First-principles data

1. BiSbI6 (space group R-3, no. 148): r2SCAN+D3(BJ) (remark: doubtful: it includes the strain energy of another functional's geometry) formation energy per atom -0.72 eV atom⁻¹